* Li2I3 (R-3c, no. 167): WC density of states within about 0.2 eV of the Fermi level 1.040 states/eV per atom
* CrF3 (R-3c), +2.4% biaxial strain in the (0001) plane: SevenNet-l3i5 (machine-learned potential) energy relative to the unstrained cell 1.709 meV/atom, mean in-plane stress, positive in tension 0.945 GPa
* L10 PtCo: GGA-PBE (remark: without LO-TO splitting) highest zone-center phonon frequency 217 cm-1
* Pb2CaPSb (P3m1, no. 156): GGA-PBEsol bulk modulus 33 GPa
* Cd3ZnTe4 (P-43m, no. 215): PBE0@PBE theoretical band gap 2.3 eV
* TiNbO4 (P-4m2), at 8 GPa: GGA-PBE net magnetic moment 0.2 μB/atom
* ZnMgSSe (P3m1, no. 156): MACE-MPA-0 (machine-learned potential) volume 24 Å³/atom
* SrVGe3O9 (P-6c2): PBE+U formation energy -2.4 eV/atom